Computed values

compound & symmetry & system & theory & remark & result \\
\hline
Co(iPr-dad) adsorbed on Co/Si-terminated CoSi2(110) & - & iPr-dad: 1,4-diisopropyl-1,4-diazabutadiene & rev-vdW-DF2 & this method missed its lab check & formation energy relative to Co(s), CH$_{4}$(g), NH$_{3}$(g) and H$_{2}$(g) 4.99 eV \\
silicon at the Σ7 (0001) twist grain boundary in hexagonal close-packed ruthenium & - & Ru substitutional site, 3.2 Å off the boundary plane, 1 solute/1.33 nm² & r²SCAN & this method missed its lab check & E$_{seg}$ relative to a substitutional site in bulk Ru (negative if bound) 0.07 eV \\
gas-phase reaction Lu(OEt)3 → Lu(OH)(OEt)2 + C2H4 & - & - & transition-state theory on r²SCAN-D4//PBE0-D3(BJ) & not checked against measurements & log10 of the high-pressure-limit rate constant in s⁻¹ at 200 °C -16.2; log10 of the high-pressure-limit rate constant in s⁻¹ at 300 °C -11.0; log10 of the high-pressure-limit rate constant in s⁻¹ at 400 °C -7.3 \\
gas-phase electron-impact dissociative ionization Cu(N$_{2}$) + e⁻ → Cu⁺ + N$_{2}$ + 2e⁻ & - & - & B2GP-PLYP-D3(BJ)//ωB97X-D3(BJ) & not checked against measurements & thermochemical threshold at 0 K 7.84 eV \\
thermal ALD of Al3Ti on Al-terminated Al3Ti(110) from Ti(CH3)2Cp2, then Al(CH3)3 & - & doses: 10 Pa for 2 s then 100 Pa for 10 s, with 5 s purges & a mean-field microkinetic model on RPBE//rev-vdW-DF2 (worse than guessing on published processes) & this model missed its lab check; the model has no sink for the precursor's carbon, so any that stays limits growth; saturation is unsure, as dense layers rebuild the surface; no growth of Al3Ti, with solid TiC favoured; that may be false, as this functional puts deposition too far uphill & net per-cycle Al growth at 100 °C 0.00 atoms/nm²; net per-cycle Ti growth at 100 °C 0.00 atoms/nm²; net per-cycle Al growth at 200 °C 0.00 atoms/nm²; net per-cycle Ti growth at 200 °C 0.00 atoms/nm² \\
non-crystalline In–Ga–Zn oxide with [In]:[Ga]:[Zn] = 4:2:3 & - & In atom (bonded to 6 O at 2.02 to 2.39 Å), melt-quench model no. 4, without defects & LAK on r²SCAN geometries & such values missed their lab check, which had only other elements; a learned potential made the glass & ¹¹⁵In NMR quadrupolar coupling parameter C_Q 197 MHz \\
aqueous-phase Si–O bond scission in the SiO$_{2}$ cluster model Si(OH)$_{3}$-OSi(OH)$_{3}$ by HF in the presence of H$_{3}$PO$_{4}$ & - & 3 more waters included explicitly, 1 mol dm⁻³ etchant with its components already associated, proceeds associatively & r²SCAN-D4/SMD//B3LYP-D4 & this method missed its lab check; in ωB97M-V/SMD it lies below a neighboring minimum, so is no barrier from that side & free energy of the hydrogen-transfer transition state TS2 with respect to the isolated reactants at 25 °C 20.8 kJ mol⁻¹ \\
amorphous SiO2 with 1.4 free OH per nm² & - & etch step (*O)3SiF + HF(g) → (*O)2SiF2 + *OH (HF breaking the Si-O back bond, with a neighbouring group of the surface as the proton's relay), at the Si that starts bonded to F at 1.58, O at 1.62, O at 1.64 and O at 1.66 Å, whose 1.62 Å bond breaks, 1.45 nm² cell & r²SCAN+rVV10 & not checked against measurements; one patch of a glass that a learned potential made; one site of one small amorphous model; the surface is metastable, as it has a lower form & E$_{ads}$ = E(surface + reactant) − E(surface) − E(reactant) -0.45 eV; E$_{rxn}$ (product minus isolated reactants) -1.28 eV \\
amorphous In-Ga-Zn oxide (In:Ga:Zn = 10:1:1) & - & Zn atom (bonded to 5 O; 2.66 Å from the defect) at an O vacancy holding two H (charge +2; as one H on metal and a hydroxyl; the missing O was bonded to 3 In and 1 Zn; nearest metals In at 1.9 Å, In at 2.3 Å, Zn at 2.6 Å, In at 2.8 Å and In at 3.4 Å) & HSE06 on r²SCAN geometries & such values missed their lab check; a learned potential made the glass & nuclear quadrupole coupling constant C_Q of ⁶⁷Zn -18.6 MHz \\
O/ML-MoS$_{2}$ at 5.7 O per nm² & - & removal of one surface atom as SO2(g), 1.40 nm^2 surface supercell & HSE06//r²SCAN+rVV10 & not checked against measurements; a rebuilt layer, which a real surface needn't reach; an upper bound & E$_{rem}$, lowest value among the sites found, any ligands sourced from the surface 1.12 eV \\
c-BP & - & Co$_\text{B}$, q = +1, 1 unpaired spin, without phonon-carrier scattering & PBEsol (partly with r²SCAN force constants) + T-matrix and Boltzmann transport & the same calculation in r2SCAN missed its lab check on dopants that give free carriers; leaves out scattering by the defect's spin or reorientation; rough, as its spin state depends on the k-points & phononic thermal conductivity at 300 K with 1 × 10¹⁷ defects per cubic centimeter 484 W/(m K); lattice component of the thermal conductivity at 300 K with 1 × 10¹⁸ defects per cm³ 427 W/(m K); k$_{L}$ (300 K, defect conc. 1e19 cm⁻³) 266 W/(m K); lattice thermal conductivity κ$_{L}$ (300 K, 1e20 defects/cm³) 99.1 W/(m K) \\
HfZrO4 & Pc & Co on Hf's site, net spin 2 μB at charge +1 and 3 μB at charge 0, in a metastable form at charge 0 & HSE06 & the same atoms are lower as another defect; the host also self-traps holes; such energies were too low in their lab check & vertical photoionization energy for hole emission from charge state +1 2.24 eV \\
rhombohedral TiBaO$_{3}$ & - & Cu$_\text{Ba}$ & r²SCAN & the spin is unsure & no. of unpaired electrons for defect charge +1 0.0; no. of unpaired electrons for defect charge 0 1; no. of unpaired electrons for defect charge -1 0.0; on-site magnetic moment of Cu in the 0 charge state, integrated over the PAW sphere 0.59 Bohr magnetons \\
fluorite CeO$_{2}$ & - & Ti$_\text{i}$ & r²SCAN & this charge state isn't settled & Bader charge of the Ti atom in charge state +5 2.21 e \\
monoclinic HfO2 & P21/c & F on O's site next to a vacancy of O, on the O site with 3 Hf neighbours at a mean 2.08 Å and the O site with 3 Hf neighbours at a mean 2.08 Å, net spin 0 μB at charge +3 and 1 μB at charge +2 & r²SCAN & the pair isn't bound at some charges; this method missed its lab check & (2+/3+) triple donor level above the valence band 2.70 eV; (2+/3+) triple donor level below the conduction band 1.88 eV \\
ZnS & F$\bar{4}$3m, #216 & Frank partial of vacancy type, (111) stacking fault bounded by 1/3⟨111⟩ partials running along ⟨110⟩, minimum-energy core found, arrayed dipoles with a core-to-core spacing of 19 Å & r²SCAN & not checked against measurements & most acute bond angle at the zinc core 71 deg; upper limit of the bond-angle range at the Zn core 152 deg; lower bound of the signed atomic volume change (Voronoi, vs. bulk) at the zinc core -8.2 %; most positive relative deviation of an atom's Voronoi cell volume from its bulk value at the Zn core 9.4 % \\
O vacancy occupied by two H in amorphous In-Ga-Zn oxide with In:Ga:Zn = 4:1:1 & - & - & HSE06 & a learned potential made the glass; not checked against measurements; in r2SCAN it would probably ionise first at some sites & standard deviation over sites of the lowest single-hop migration barrier for H moving between metal atoms, charge state 0 0.29 eV \\
gas-phase reaction cyclo[C(CH2CH3)(SiH3)CHCHCHCH] → cyclo[CH(CH2CH3)CHCHCHCH] + SiH2 & - & - & ωB97M-V//PBE0-D3(BJ) & this method missed its lab check on main-group barriers & transition-state enthalpy relative to reactants at 298 K, one step 290.6 kJ mol⁻¹ \\
solid Ga(C13H35N3Si3)Cl (C13H35N3Si3 has SMILES C[Si](C)(C)[N-]CCN(CC[N-][Si](C)(C)C)[Si](C)(C)C) & - & hypothetical P21/c molecular crystal with 4 formula units in the primitive cell, packing taken from the Al analog & r²SCAN-D4//rev-vdW-DF2 & the same calculation in rev-vdW-DF2 missed its lab check on differences between like compounds & vibrationless sublimation energy Δ$_{sub}$E at 0 K 121.0 kJ mol⁻¹; enthalpy of sublimation at 298 K, estimated as the static sublimation energy minus 2RT 116.0 kJ mol⁻¹; dispersion component (D4) of the static energy of sublimation 81.5 kJ mol⁻¹ \\
zinc-blende AlSb & - & Ru$_\text{Al}$ & r²SCAN+rVV10 with HSE06 band edges & unreliable, as a larger cell changes the relaxation energy greatly & avg. phonon energy (e⁻ capture at q = +1) 25 meV \\
the gas-phase reaction Si(NHiPr)(OMe)3 → Si(NH2)(OMe)3 + propene & - & - & ωB97M-V//PBE0-D3(BJ) & not checked against measurements & H$_{TS}$ − H$_{reactants}$ at 298 K, single step 298.1 kJ mol⁻¹; single-step barrier height in Gibbs free energy at 298 K and 1 bar 301 kJ mol⁻¹; single-step barrier height in Gibbs free energy at 500 K and 1 bar 302 kJ mol⁻¹; single-step barrier height in Gibbs free energy at 700 K and 1 bar 303 kJ mol⁻¹ \\
bcc Fe & - & Sb$_\text{Fe}$ & RPBE & - & local magnetic moment on the solute atom 0.0 Bohr magnetons; defect-induced change in total magnetic moment -1.6 Bohr magnetons \\
an extra C atom in amorphous Ta2N & - & in one cell, at the most stable site, with nearby atoms Ta 2.24, Ta 2.28, Ta 2.31, Ta 2.37, Ta 2.40, Ta 2.41, Ta 2.54 Å away, without zero-point energy & PBEsol on rescaled r²SCAN geometries & not checked against measurements; a learned potential made the glass & solution energy at the most stable site (per atom, from diamond) -1.16 eV \\
p(2×1)-O/Mo(110) (0.5 ML, threefold hollow) & - & surface Mo atom (bonded to O and 9 Mo, and to N of the adsorbate; 1.1 Å below the adsorbate-free surface's top heavy atom) beside adsorbed atomic N, adsorbed at a surface density of 0.89 × 10¹⁴ per cm² & PBEsol ΔSCF on r²SCAN+rVV10 geometries & - & Mo 3d5/2 core-electron binding energy (CEBE) from E$_{F}$ on a scale anchored to one measured line 227.97 eV; Mo 3d5/2 relative binding energy (substrate line set to zero) 0.07 eV \\
hydroxylated bixbyite In2O3(111), with 3.4 bridging OH per nm² & - & reaction O-H* + Sn(iPr)(NMe2)3 → O-Sn(iPr)(NMe2)2* + HNMe2 (first ligand exchange), 1.78 nm² cell & r²SCAN+rVV10 & - & bond distance of the new Sn-O bond in the product state 2.02 Å \\
amorphous Si$_{3}$N$_{4}$ with 4.3 NH$_{2}$ and 4.3 NH per 100 Å² of surface & - & RuO4 adsorbed on a full inhibitor layer of trichloro(propyl)silane (bound by Si(nPr)Cl3 + H* → SiC3H7Cl2* + HCl; 2.6 per nm²), less one molecule per cell,, simulation cell cross-section 1.16 nm² & transition-state theory on HSE06-D3(BJ)//r²SCAN+rVV10 & not checked against measurements; one patch of a glass that a learned potential made; the slab has a lower form; with estimated vibrations & Arrhenius activation energy E$_{a}$,des for desorption of the intact molecule, T = 250 °C 0.38 eV; log10 of the rate constant for non-dissociative desorption in s⁻¹ at 150 °C 10.8; log10 of the rate constant for non-dissociative desorption in s⁻¹ at 250 °C 11.7; log10 of the rate constant for non-dissociative desorption in s⁻¹ at 350 °C 12.3 \\
gaseous TeI3⁻ & - & singlet, anion of: tellurium triiodide & ωB97X-D3(BJ) & - & harm. freq. (mode 1/6, ascending) 47 cm⁻¹; harm. freq. (mode 2/6, ascending) 62 cm⁻¹; harm. freq. (mode 3/6, ascending) 65 cm⁻¹; harm. freq. (mode 4/6, ascending) 125 cm⁻¹; harm. freq. (mode 5/6, ascending) 146 cm⁻¹; harm. freq. (mode 6/6, ascending) 226 cm⁻¹ \\
reaction HCl* + O* → OH* + Cl* on Mo/N-terminated β-Mo2N(001) & - & - & harmonic transition-state theory on r²SCAN+rVV10//rev-vdW-DF2 & the same calculation in rev-vdW-DF2 missed its lab check on barriers; no saddle, as the path falls straight to the products & log10 of the reverse rate constant in s⁻¹ at 300 °C, per site at unit coverages -0.5 \\
gas-phase dissociative ionization e⁻ + NHSiMe3 → (CH3)2SiNH + CH3⁺ + 2 e⁻ & - & parent molecule: trimethylsilylaminyl radical & B2GP-PLYP-D3(BJ)//ωB97X-D3(BJ) & not checked against measurements & thermochemical threshold at 0 K 11.47 eV \\
a-InGaZnO$_{4}$ (cooling rate 270 K/ps) & - & In atom (neighbours O at 2.13, 2.15, 2.19 and 2.21 Å; nearest metal Zn at 3.01 Å; 1.92 Å from the defect) with the most spin in its sphere at an O vacancy (charge +1; the missing O was bonded to 1 In and 2 Zn; nearest metals Zn at 1.7 Å, In at 1.9 Å, Zn at 2.3 Å, In at 3.3 Å and Zn at 3.3 Å) & LAK on r²SCAN geometries & a learned potential made the glass; it may ionize in a larger cell; this form is never the stable one in HSE06 & s-orbital spin population in the atom's PAW sphere 0.134 electrons; spin-up minus spin-down p occupancy of the atom's PAW sphere 0.079 electrons; d-orbital spin population in the atom's PAW sphere 0.004 electrons \\
reaction Ir(EtCp)(CO)2(g) → Ir(s) + cyclo[C(CHCH3)CHCHCHCH](g) + 2 CO(g) + 1/2 H2(g) & - & - & ωB97M(2) with measured sublimation enthalpies & the same calculation in ωB97M-V missed its lab check & enthalpy of reaction at 298 K 2.76 eV \\
non-crystalline In–Ga–Zn oxide with [In]:[Ga]:[Zn] = 5:1:6 & - & O atom (neighbours Ga at 1.84 Å (which has 4 O), In at 2.21 Å (6 O), In at 2.36 Å (5 O)), no defects, quench #3, broadening = 1 eV, energy calibrated to expt. ZnO peak & r²SCAN with a full core hole & not checked against measurements; a learned potential made the glass & O K-edge σ$_{abs}$ at peak 1 of 4 1.02 Mb; O K-edge XAS intensity at the top of peak 2 of 4 (as a cross section) 0.78 Mb; O K-edge XANES intensity at the top of peak 3 of 4 (as a cross section) 0.78 Mb; oxygen K-edge X-ray absorption cross section at peak 4 of 4 0.60 Mb \\